Computed values

Experiment gives BeSe (F-43m) a band gap of 4.0 eV. With GW (G0W0@LDA), we obtain for zincblende BeSe in F4̄3m a calculated bandgap energy of 3.6 eV.